RuAl(110) (clean surface), Cl atom (bonded to Al and 2 Ru of the surface; one of 2 alike) of reacted SiCl4 (split into Cl2Si (on Ru) and 2 × Cl (on Al and Ru)), coverage = 1.00/nm2 by r²SCAN+rVV10 (remark: other products may be lower) -> distance from adsorbate Cl to the bonded surface Al atom 2.39 angstrom, closest Cl–Ru contact distance to the surface 2.47 angstrom, d_max(Cl–Ru_surf) 2.51 angstrom, height z (z = 0 at the top heavy atom of the adsorbate-free surface) 1.9 angstrom
gaseous GaH(OH)2⁻, doublet, anion of: hydridodihydroxogallium by ωB97X-D3(BJ) -> zero-point energy 0.859 eV, min. harmonic vib. freq. 137 cm^-1, max. harmonic vib. freq. 3907 cm^-1
low-density non-crystalline InGaZnO4 (mass density 5.24 g/cm³), O atom (bonded to 2 In, 1 Ga and 1 Zn; to 1 In, 1 Ga and 1 Zn without the defect; 3.97 Å from the defect) at an O vacancy (charge 0; the missing O was bonded to 2 In and 2 Zn; nearest metals In at 2.1 Å, In at 2.1 Å, Zn at 2.5 Å, Zn at 2.6 Å and Ga at 3.7 Å) by r2SCAN (remark: not checked against measurements; a learned potential made the glass; includes a lasting rearrangement of the glass; with the core hole its sign may differ) -> O 1s XPS binding energy shift (initial-state approximation) referenced to the mean of all O sites in the defect-free film 0.40 eV, O 1s binding energy shift without final-state effects, relative to the same atom in the absence of the defect 0.23 eV
amorphous SiO2 with a surface Si-CH3 density of 4.1 nm⁻², N atom (in a molecule with no bond to the surface; bonded to 2 C and Hf; one of 4 alike) of intact adsorbed Hf(NEtMe)4, coverage = 0.69/nm2 by r²SCAN+rVV10 (remark: one small patch, and a learned potential made the glass) -> d_N-C 1.45 angstrom, d_N-Hf 2.04 angstrom, height z (z = 0 at the top heavy atom of the adsorbate-free surface) 3.2 angstrom
removal of one bromine atom from an isolated TiOBr2 molecule to leave TiOBr by ωB97M-V//ωB97X-D3(BJ) (remark: not checked against measurements; unsure, as CCSD(T) disagrees) -> energy required to break the bond at T = 0 K 3.60 eV
removal of one oxygen atom from an isolated WOBr4 molecule to leave WBr4 by PBE0-D3(BJ)//ωB97X-D3(BJ) (remark: not checked against measurements) -> energy required to break the bond at T = 0 K 5.75 eV
amorphous Al2O3 with 7.2 OH per nm², C atom (bonded to 3 H and C) of intact adsorbed EtSH, coverage 0.90 per nm² by HSE06 ΔSCF on r²SCAN+rVV10 geometries (remark: not checked against measurements; one small patch, and a learned potential made the glass; the surface is metastable, as it has a lower form) -> ΔEB(C 1s) relative to C bonded to 3 H and C in C2H5SH(g) -0.63 eV
fluorine-covered MgO(111) starting from 13.1 bridge-bonded F per nm², after 4.4 substitutions per nm² of one O by 2 F, reaction O(surface) + 2 HF(g) → 2 F(surface) + H2O(g), in-plane supercell area: 0.92 nm2 by r²SCAN+rVV10 (remark: not checked against measurements; a rebuilt layer, which a real surface needn't reach) -> mean energy of reaction for building up this coverage from zero -1.58 eV, mean energy of reaction for raising the coverage from 3.3 per nm² to this value -2.13 eV
isolated system of one neutral xenon atom and one neutral lutetium atom, lowest-energy state found, classical scattering from the repulsive branch, Xe incident on Lu at rest, as a function of laboratory energy by scalar-relativistic r²SCAN (remark: not checked against measurements) -> nuclear stopping cross section per target atom at a projectile energy of 175 eV 512 eV Å², nuclear stopping cross section per target atom at a projectile energy of 525 eV 957 eV Å², nuclear stopping cross section per target atom at a projectile energy of 1750 eV 1780 eV Å², nuclear stopping cross section per target atom at a projectile energy of 5251 eV 3010 eV Å²
fourth intermediate in the aqueous cleavage of the Si-O bond of SiF3-OSi(OH)3 (a cluster model of SiO2) by H3PO4, 3 further explicit waters, etchant at 1 mol/L, associative path; at this point: adduct by B3LYP-D4/C-PCM -> d(Si–O) for the bond to the leaving group 2.039 angstrom
the gas-phase dissociation YBr2(NH2) → YBr2 + NH2 by PBE0-D3(BJ)//ωB97X-D3(BJ) (remark: not checked against measurements) -> energy required to break the bond at T = 0 K 4.24 eV
wurtzite OZn [P6_3mc], vacancy–indium complex (Vac_Zn–In_Zn), q = 0, S = 1/2, approximately C1 symmetry by PBEsol on HSE06 geometries -> total indium spin population 0.00 electrons, total oxygen spin population 0.87 electrons, total zinc spin population 0.13 electrons
diamond-cubic Ge [Fd-3m], vanadium interstitial migration, path: the lowest for long-range travel, charge +2 by r2SCAN (remark: a doubtful electronic state; this method missed its lab check) -> migration barrier at a hydrostatic volumetric strain of -1.5% 1.067 eV, migration barrier at a hydrostatic volumetric strain of +1.5% 0.943 eV, diffusion barrier with -2% equibiaxial strain applied in the (001) plane (most favourable orientation) 1.069 eV, diffusion barrier with +2% equibiaxial strain applied in the (001) plane (most favourable orientation) 0.875 eV, migration energy at -1% strain under uniaxial stress along [110], most favorable orientation 1.017 eV, migration energy at +1% strain under uniaxial stress along [110], most favorable orientation 0.965 eV
isolated slab with 12 metal-atom layers built from bulk ferroelectric Pca21 HfO2 in the (001) orientation, [001] polar axis, 1×2 in-plane supercell, 1 extra O²⁻ on the positive surface and 1 missing from the negative surface per 52 Å² by r²SCAN+rVV10 (remark: not checked against measurements) -> cation interlayer relaxation Δd_1,2 vs. bulk (counted from the P+ surface) 1.3 %, cation interlayer relaxation Δd_2,3 vs. bulk (counted from the P+ surface) -1.3 %, cation interlayer relaxation Δd_3,4 vs. bulk (counted from the P+ surface) -1.0 %, cation interlayer relaxation Δd_4,5 vs. bulk (counted from the P+ surface) -0.1 %, cation interlayer relaxation Δd_5,6 vs. bulk (counted from the P+ surface) -0.1 %, cation interlayer relaxation Δd_6,7 vs. bulk (counted from the P+ surface) 0.0 %
the reaction Zn(C2H5)* + H* → Zn* + C2H6* on Rh(111) by optB88-vdW//rev-vdW-DF2 (remark: this method puts whole depositions too far uphill) -> reaction energy for separately adsorbed reactants and products -0.22 eV
Cu [Fm-3m], Ti-C pair (Ti on Cu's site and interstitial C), 108-site supercell by PBEsol on rescaled r²SCAN geometries (remark: not checked against measurements; only an order of magnitude, with no vibrational entropy) -> common logarithm of the equilibrium pair formation constant at 100 °C (pairs over the product of unbound solutes, each normalised per host atom, at infinite dilution) 11.2, common logarithm of the equilibrium pair formation constant at 400 °C (pairs over the product of unbound solutes, each normalised per host atom, at infinite dilution) 6.6